Calculated properties

Calculations on Fe(110) [Im-3m] on a CuCrO2(1-102) [R-3m] substrate, coincidence cell 2 with r2SCAN+rVV10 (remark: this method failed a lab check: work of separation) yield a work per unit area to separate the interface into two free surfaces of 2.00 J/m2. With r2SCAN+rVV10, we obtain for PbBrF(001) [P4/nmm] on an InP(100) [F-43m] substrate a work per unit area to separate the interface into two free surfaces of 0.491 J/m2, a shortest nearest-neighbour distance across the interface of 3.00 Å and a dipole-induced potential shift at the interface of -0.0218 eV.